DFT results

trigonal Pd$_2$In$_3$ [P$\bar{3}$m1, No. 164] by r²SCAN → shear modulus μ 44 GPa, Young modulus 116 GPa
cubic cesium hexaiodotitanate by r²SCAN+rVV10 → net magnetic moment μ 0.00 Bohr magnetons per atom
ScAlCO [P63mc] by Boltzmann equation in r²SCAN → off-diagonal fraction κ$_{OD}$/κ$_L$ at room temperature (BTE, r2SCAN) 0.59 %, ratio of κ$_L$ in the most conductive direction to that in the least conductive at room temperature (Boltzmann transport, r²SCAN) 1.17, smallest principal value of the lattice thermal conductivity tensor at room temperature from the Boltzmann transport equation with r²SCAN 23.81 W/(m·K), average phonon linewidth-to-frequency ratio at room temperature from the Boltzmann transport equation with r2SCAN 0.93 %, lattice thermal conductivity (κ$_{xx}$ + κ$_{yy}$ + κ$_{zz}$)/3 at room temperature (r2SCAN, BTE) 26.45 W/(m·K)
monoclinic Al$_4$SnO$_8$ [C2/m, No. 12] by r²SCAN → enthalpy of formation -2.95 eV atom⁻¹
hexagonal Li$_6$Sb$_2$As [P$\bar{6}$2m, No. 189] by r²SCAN → enthalpy of formation -0.68 eV atom⁻¹
orthorhombic SrCoGa$_4$ [Pmma, No. 51] by isotropic Eliashberg theory in r²SCAN → superconducting critical temperature T$_c$ from the isotropic Eliashberg equations 0.5 K
tetragonal BaZnAsF [P4/nmm, No. 129] by HSE06 → enthalpy of formation -2.04 eV atom⁻¹
monoclinic Ca$_2$UO$_5$ [P2$_1$/c, No. 14] by HSE06 with spin-orbit coupling where it matters, averaged at 300 K, over all directions → average effective mass of holes with the HSE06 hybrid functional 11.47 mₑ
Nb2O5 [C2], (001) surface by r²SCAN → γ$_{surf}$ 0.42 J/m²
YBi(AsO4)2 [I-4m2] by r²SCAN → mass per unit volume 5.83 g cm⁻³, decomposition energy ΔE$_d$ (compound minus competing phases) 13 meV per atom, cohesive energy (E$_{coh}$) 4.92 eV atom⁻¹
thortveitite-type In$_2$Si$_2$O$_7$ by r²SCAN → net magnetic moment μ 0.00 Bohr magnetons per atom
inverse perovskite Sc$_3$InN by r²SCAN → shear modulus μ 89 GPa, Young modulus 212 GPa
orthorhombic SmAgAs$_2$ [Pnma, No. 62] by isotropic Eliashberg theory in r²SCAN → T$_c$ (iso. Eliashberg, r2SCAN, incl. any SOC correction) 0.0 K
tetragonal HoRh$_2$Ge$_2$ [I4/mmm, No. 139] by anisotropic Eliashberg theory in r²SCAN → superconducting transition temperature from anisotropic Eliashberg theory with the r2SCAN functional 0.7 K
Cs2Pd3S4 [Fmmm] by DD-r²SCANH with spin-orbit coupling → computed band gap E$_g$ 2.63 eV
tetragonal Sc$_2$SiSe [I4$_1$/amd, No. 141] by r²SCAN → net magnetic moment μ 0.00 Bohr magnetons per atom
Tl₂HgSnTe₄ [I4̄2m, no. 121] by r²SCAN → mass per unit volume 7.58 g cm⁻³, decomposition energy ΔE$_d$ (compound minus competing phases) -6 meV per atom, cohesive energy (E$_{coh}$) 2.42 eV atom⁻¹
monoclinic SrWN$_3$ [P2$_1$/c, No. 14] by r²SCAN+rVV10 → enthalpy of formation -0.69 eV atom⁻¹
tetragonal Si$_3$As$_4$ [I$\bar{4}$2m, No. 121] by DD-RSH-CAM with spin-orbit coupling → computed band gap E$_g$ 0.42 eV
orthorhombic La$_4$Rh$_3$Au [Pmm2, No. 25], (1 1 2) surface plane by r²SCAN → γ$_{surf}$ 0.94 J/m²
cubic CuCo$_4$InTe$_8$ [F$\bar{4}$3m, No. 216] by r²SCAN → mass per unit volume 7.17 g cm⁻³, decomposition energy ΔE$_d$ (compound minus competing phases) 73 meV per atom, cohesive energy (E$_{coh}$) 3.24 eV atom⁻¹
TaZnAl [Amm2] by r²SCAN, intrinsic part, bands filled at 300 K → σ$_{SH}$ (r2SCAN) -757 ħ/e S/cm
NaNb5Se8 [C2/m] by r²SCAN → mass per unit volume 6.35 g cm⁻³, decomposition energy ΔE$_d$ (compound minus competing phases) 71 meV per atom, cohesive energy (E$_{coh}$) 4.84 eV atom⁻¹, total DOS at the Fermi energy 0.33 per eV per atom
monoclinic K$_2$BeO$_2$ [P2$_1$/c, No. 14], (1 0 0) surface plane by r²SCAN → γ$_{surf}$ 0.35 J/m²